compound & case & method & result \\
\hline
gaseous PFBr2⁻ & doublet, anion of: dibromofluorophosphine & ωB97X-D3(BJ) & P-F internuclear distance 1.602 Å; P–Br distance (center to ligand) 2.521 Å; ∠Br–P–Br 179 deg; angle Br-P-F 89 deg \\
gaseous PF3 & - & PBE0-D3(BJ) & P-L bond length (L bound through F) 1.573 Å; intrinsic atomic orbital charge on the central P 1.51 e; QTAIM charge on the central P 2.43 e \\